Simulation summary

NbWB (space group Cmcm), (001) surface, 7.9 Å film
functional: r2SCAN
electron work function: 3.84 eV

Ti2NbAl3 (space group Cmmm, No. 65), (010) surface, 11.9 Å film
functional: HSE06
remark: doubtful: it includes the strain energy of another functional's geometry
surface formation energy: 1.79 J/m²

SrLaCuTe3 (space group P21/m, No. 11), (010) surface, 8.7 Å film
functional: r²SCAN+D3(BJ)-ATM
VBM depth below vacuum: 4.75 eV

BaMg8Al4 (space group I4/mmm), Au substituting for Mg (10-fold site), 1 in 32
functional: PBEsol
DOS within ~0.4 eV of EF: 0.397 states/eV per atom

CeSn (space group P63/mmc)
functional: r2SCAN
Fermi-surface average of vF: 0.319 10⁵ m/s

InGaPSb (space group I212121), As substituting for P, 1 in 8
functional: LDA
calculated occupied-unoccupied gap: 0.000 eV

BeCd4Te5 (space group I-4, No. 82), substitutional Au impurity at the Cd site (AuCd), 1 in 12
functional: PBEsol
substitution energy: 1.34 eV

CsPSSe2 (space group Immm, No. 71), (110) surface, 11.4 Å film
functional: r2SCAN
E_vac − E_CBM: 3.27 eV

Hf4TaC5 (space group R-3m, No. 166)
functional: r2SCAN
DOS within ~0.4 eV of EF: 0.177 states/eV per atom

Ag5Cu3 (space group R3m, No. 160)
functional: r²SCAN+SOC
DOS within ~0.2 eV of EF: 0.268 states/eV per atom

tetragonal WO3 (space group P4/ncc), Au substituting for W, 1 in 8
functional: r2SCAN
remark: doubtful
unit-cell parameter a: 5.230 Å
cell length c: 7.843 Å
avg. dopant–NN distance (5 neighbors): 1.951 Å

LaScGa6 (space group P4/mmm), Ge substituting for Ga (next to 8 Ga, 2 La and 2 Sc), 1 in 24
functional: PBEsol
substitution energy: -0.07 eV